Calculated properties

1. Rh single atom + V_Se(top) in free-standing 1T-HfSe2 monolayer: HSE06+rVV10 on r2SCAN+rVV10 geometries (remark: the same calculation in r2SCAN+rVV10 missed its lab check; may not be converged) transition-state energy for penetration relative to the free atom -4.41 eV, saddle-point energy for permeation through the sheet, relative to an adatom on the pristine sheet -0.59 eV
2. one Ru atom on free-standing monolayer 1T-PtSe2 with one Pt vacancy: HSE06+rVV10 on r2SCAN+rVV10 geometries (remark: the same calculation in r2SCAN+rVV10 missed its lab check) transition-state energy for penetration relative to the free atom -2.25 eV, saddle-point energy for permeation through the sheet, relative to an adatom on the pristine sheet 0.29 eV
3. one Mo atom on free-standing nanoporous graphene with a F-terminated one-ring pore (6 C atoms removed, 6 rim atoms each bonded to one F): HSE06+rVV10 on r2SCAN+rVV10 geometries (remark: the same calculation in r2SCAN+rVV10 missed its lab check; the highest hop lies on one face, not in the crossing) transition-state energy for penetration relative to the free atom 0.59 eV, saddle-point energy for permeation through the sheet, relative to an adatom on the pristine sheet 0.86 eV
4. one W adatom on free-standing graphene with an alternating N,O rim-substituted divacancy (4 substituted sites): r2SCAN+rVV10 (remark: this method missed its lab check) transition-state energy for penetration relative to the free atom -2.97 eV, relative energy of the pass-through transition state (zero: W atom in its bulk) 5.39 eV, saddle-point energy for permeation through the sheet, relative to an adatom on the pristine sheet -2.38 eV
5. one Al atom on free-standing pristine monolayer 1T-HfS2: rev-vdW-DF2 on r2SCAN+rVV10 geometries (remark: the same calculation in r2SCAN+rVV10 missed its lab check; may not be converged) transition-state energy for penetration relative to the free atom 0.93 eV
6. one Ca atom on free-standing monolayer 1H-TaS2 with one S vacancy in the upper face: r2SCAN+rVV10 on rev-vdW-DF2 geometries (remark: this method missed its lab check; noisy, as this method makes the sheet falsely magnetic) transition-state energy for penetration relative to the free atom -0.06 eV, saddle-point energy for permeation through the sheet, relative to an adatom on the pristine sheet 4.94 eV
7. one Mo atom on free-standing pristine monolayer 1H-MoS2, at 6% biaxial tension: RPBE on r2SCAN+rVV10 geometries (remark: the same calculation in r2SCAN+rVV10 missed its lab check; may not be converged) transition-state energy for penetration relative to the free atom -1.37 eV
8. one Ti atom on free-standing monolayer 1H-MoS2 with O in place of both S atoms of one column: r2SCAN+rVV10 (remark: this method missed its lab check) transition-state energy for penetration relative to the free atom -1.13 eV, relative energy of the pass-through transition state (zero: Ti atom in its bulk) 3.74 eV, saddle-point energy for permeation through the sheet, relative to an adatom on the pristine sheet 1.31 eV